Calculated properties

At the DD-r2SCANH with spin-orbit coupling level, CeHf3O8 [P1] shows a minimum direct energy gap less the fundamental gap with the dielectric-dependent hybrid DD-r²SCANH of 0.05 eV. At the DD-r2SCANH with spin-orbit coupling level, hexagonal KPZn [P6<sub>3</sub>/mmc] shows a minimum direct energy gap less the fundamental gap with the dielectric-dependent hybrid DD-r²SCANH of 0.00 eV.